Simulation summary

1. Ga2Al3Sb5 [Cm]: PBEsol D_calc 4.759 g cm⁻³, ⟨d_NN⟩ 2.653 Å, lattice constant a 14.40 Å, b 4.344 Å, lattice constant c 10.63 Å, interaxial angle β in the conventional cell 119.5 degrees
2. Li₂InGaSe₄ [I4̄]: r2SCAN D_calc 4.301 g cm⁻³, ⟨d_NN⟩ 2.472 Å, lattice constant a 5.930 Å, lattice constant c 11.29 Å, average distance from the Li site to its 4 nearest neighbors 2.552 Å
3. Y₂InS [R3̄m]: r2SCAN D_calc 5.381 g cm⁻³, ⟨d_NN⟩ 2.859 Å, lattice constant a 3.848 Å, lattice constant c 23.43 Å, average distance from the Y site to its 3 nearest neighbors 2.749 Å
4. GeBiF₅ [C2/c]: PBEsol D_calc 4.607 g cm⁻³, ⟨d_NN⟩ 2.075 Å, b 7.370 Å, lattice constant c 8.631 Å, interaxial angle β in the conventional cell 113.2 degrees, average distance from the Ge site to its 4 nearest neighbors 2.023 Å